DFT results

Q: What does HSE06 hybrid DFT give for VNb5N3 [No. 8]?
A: The theoretical band-gap energy is 0.00 eV.

Task: estimate the TPSS result for Hf2C [No. 166].
Answer: mean density of states in a window of roughly ±0.2 eV centred on EF 0.577 states/eV per atom and average electron speed at the Fermi level 3.848 10⁵ m/s

Task: estimate the PET-OMat-S (machine-learned potential) result for Zr2SnN [No. 160].
Answer: bulk modulus 138 GPa

Task: estimate the DFT (PBEsol) result for CsHg2GaSe4 [No. 23].
Answer: heat of formation -0.57 eV/atom